1. SrTiGeO5 [P21/c], at 300 K: r²SCAN wavenumber below which modes carry 50% of the heat in a polycrystal with 100 nm grains 92 1/cm, wavenumber below which modes carry 90% of the heat in a polycrystal with 100 nm grains 349 1/cm